{"formula": "gaseous OsF5", "case": "name: osmium pentafluoride", "xc": "ωB97M-V//ωB97X-D3(BJ)", "Os 5d character of the vertically ionized orbital [%]": 56, "F 2p character of the vertically ionized orbital [%]": 42, "RMS radius of the orbital vacated by vertical ionization [Å]": 1.4}
{"formula": "gaseous OsOCl3", "case": "name: trichlorooxoosmium", "xc": "ωB97M-V//ωB97X-D3(BJ)", "Os 5d character of the vertically ionized orbital [%]": 56, "Cl 3p character of the vertically ionized orbital [%]": 39, "RMS radius of the orbital vacated by vertical ionization [Å]": 1.8}